* Cu$_8$In$_3$Sn (Cm): PBEsol+D3(BJ) density of states within about 0.4 eV of the Fermi level 0.229 states/eV per atom
* In$_4$Al$_2$AsSb$_5$ (C2): DFT-HSE06 calculated band gap 0.82 eV